S3 Ti1 Y1 (Pm-3m, cubic) / r2SCAN meta-GGA (remark: doubtful) / average DOS within approximately ±0.2 eV of the Fermi level 0.368 states/eV per atom
LaFeAl2O6 (Fm-3m) / DFT (PBEsol) (remark: not the ground state; doubtful) / average DOS within approximately ±0.2 eV of the Fermi level 0.293 states/eV per atom / near-E_F spin polarization -61.84 %
C1 Ge2 Si1 (P3m1, trigonal) / DFT-LDA / average DOS within approximately ±0.2 eV of the Fermi level 0.428 states/eV per atom / average Fermi velocity 6.014 10⁵ m/s
C1 Cr2 N2 Ta1 (Amm2, orthorhombic) / DFT (PBE) / average DOS within approximately ±0.2 eV of the Fermi level 0.423 states/eV per atom / near-E_F spin polarization 31.04 % / maximum spin magnetic moment on a single atom 0.383 μB
Mo2 Nb1 (P-3m1, trigonal) / PBEsol+SOC / average DOS within approximately ±0.2 eV of the Fermi level 0.856 states/eV per atom / average Fermi velocity 5.898 10⁵ m/s
C1 Ge3 Si4 (P-43m, cubic), (111) in-plane biaxial strain of +3%, no out-of-plane cell relaxation / LDA+SOC (remark: doubtful) / average DOS within approximately ±0.2 eV of the Fermi level 0.073 states/eV per atom
Al1 Ga2 N1 Sb2 (I-4m2, tetragonal) / r2SCAN meta-GGA / average DOS within approximately ±0.2 eV of the Fermi level 0.284 states/eV per atom
Co2 Pt1 Rh1 (P3m1, trigonal) / optB88-vdW / average DOS within approximately ±0.2 eV of the Fermi level 1.138 states/eV per atom / near-E_F spin polarization -25.86 % / maximum spin magnetic moment on a single atom 1.882 μB
W2CoCu (P4/mmm) / r2SCAN meta-GGA / average DOS within approximately ±0.2 eV of the Fermi level 0.801 states/eV per atom / average Fermi velocity 3.752 10⁵ m/s
Ca2 N1 (R-3m, rhombohedral) / DFT-LDA / average DOS within approximately ±0.2 eV of the Fermi level 0.286 states/eV per atom / average Fermi velocity 4.763 10⁵ m/s
ordered Ti0.4Zr0.6N (R-3m, rhombohedral) / optB86b-vdW / average DOS within approximately ±0.2 eV of the Fermi level 0.386 states/eV per atom
Ga1 P1 (P-6m2, hexagonal) / DFT (PBEsol) / average DOS within approximately ±0.2 eV of the Fermi level 0.380 states/eV per atom / average Fermi velocity 10.78 10⁵ m/s / energy difference ΔE with respect to the wurtzite phase 480.7 meV atom⁻¹
HfTi2Nb2N5 (R3m), -2% uniaxial strain along [11-20] / DFT (PBEsol) / average DOS within approximately ±0.2 eV of the Fermi level 0.368 states/eV per atom / E_strained − E_unstrained 5.526 meV atom⁻¹ / longitudinal stress in uniaxial tension (+) or compression (−) -8.366 GPa
S1 Se3 Sn1 V1 (P3m1, trigonal) / r²SCAN+rVV10 / average DOS within approximately ±0.2 eV of the Fermi level 0.359 states/eV per atom / near-E_F spin polarization 75.93 % / maximum spin magnetic moment on a single atom 1.440 μB
N2 Nb1 Ti1 (P4/mmm, tetragonal), +0.5% strain applied along the [110] axis / r2SCAN meta-GGA / average DOS within approximately ±0.2 eV of the Fermi level 0.442 states/eV per atom / average Fermi velocity 8.232 10⁵ m/s
Ge1 La1 Mg1 (I41md, tetragonal), in the unit cell of LaAlGe / DFT (PBE) / average DOS within approximately ±0.2 eV of the Fermi level 0.810 states/eV per atom